Compound	Space group	System	measured	Method	Calculated energy band gap [eV]
3C-SiC	F-43m	-1% biaxial strain in the (001) plane	unstrained SiC (3C, F-43m): band gap = 2.2 eV (bulk)	DFT (PBEsol)	1.16
VSi₂	I4/mmm	in the unit cell of MoSi₂	unstrained VSi2 (P6222): band gap = 0 eV (a metal, no gap)	DFT (r2SCAN)	0.00